Calculated properties

HfZrMoPt (P4mm) | r²SCAN | resistivity times mean free path along worst axis: 18.4 ×10⁻¹⁶ Ω m²
Li2MnVSe4 (P2/m) | r²SCAN | resistivity times mean free path along worst axis: 63.8 ×10⁻¹⁶ Ω m² | spin polarisation of current: 100 %